DFT results

compound	case	method	remark	harmonic vibrational frequency (intensity-weighted average) [cm⁻¹]
α-cristobalite SiO2(101) with 4.9 single silanols per nm²	band of the antisymmetric N-C stretch of CH3 bonded to N (mixed with the rock of CH3 bonded to N; 3 modes per cell) at the reacting site before the step O-Mo(NMe2)3* → O-MoH(NMe2)2* + MeN=CH2 (earlier: Mo(NMe2)4 binds at O-H and loses NMe2 as HNMe2), 1.6 nm² cell	rev-vdW-DF2	such values missed their lab check in r2SCAN+rVV10	1135